First-principles data

We ran MACE-MPA-0 (machine-learned potential) on La2Ag2Si3O10 in I4/mmm and found that its ΔHf is -2.50 eV per atom. In experiments on CsI (Pm-3m), the formation enthalpy is -346.4 kJ/mol (cubic, 298 K). We ran r2SCAN on CsCl-type CsI in Pm-3m and found that its ΔHf is -1.92 eV per atom. We ran rev-vdW-DF2 on ZnPb2I6 in P3m1 and found that its ΔHf is -0.83 eV per atom. When BiV6N2 in P312 is calculated with r2SCAN (remark: doubtful: it includes the strain energy of another functional's geometry), the ΔHf is -0.19 eV per atom. We ran LDA on CdMgSSe in P3m1 and found that its ΔHf is -0.99 eV per atom. We ran PET-OMat-S (machine-learned potential) on Ir2Ni6TaSi3 in Pm and found that its ΔHf is -0.45 eV per atom. When NbScSr4O8 in C2/m is calculated with PBEsol (remark: doubtful: it includes the strain energy of another functional's geometry), the ΔHf is -3.06 eV per atom. When VTiGe2 in Pmm2 is calculated with PBE, the ΔHf is -0.29 eV per atom.